transition-state theory on r²SCAN+rVV10 gives the reaction O-H* + MoO2Cl2 → O-MoO2Cl* + HCl at a full inhibitor layer of (3-aminopropyl)triethoxysilane (bound by APTES + H* → SiC7H18NO2* + C2H6O; 1.4 per nm²) on amorphous SiO2 with 4.1 OH per nm² (1.45 nm² cell, gas at 10 Pa) (remark: not checked against measurements; an unconfirmed saddle; one patch of a glass that a learned potential made; the slab has a lower form; with estimated vibrations) an Arrhenius Ea of the reaction from the adsorbed state at 400 °C of 1.04 eV, a log10 of the attempt frequency for reaction from the adsorbed state in s⁻¹ at 400 °C of 13.2, a common logarithm of the forward reaction rate coefficient (per second, from the adsorbed state) at 400 °C of 5.5, a log10 of the reverse rate constant in s⁻¹ at 400 °C of 12.3 and a base-10 logarithm of the reactive sticking coefficient, 400 °C of -6.1.